Calculated properties

With r2SCAN+rVV10, we obtain for a Cl atom (bonded to Sn; 1.4 Å above the adsorbate-free surface's top heavy atom; one of 3 alike) of intact adsorbed SnCl4 on α-cristobalite SiO2(101) with 4.9 single silanols per nm² (coverage 0.61 per nm²) a bond length Cl-Sn of 2.33 Å.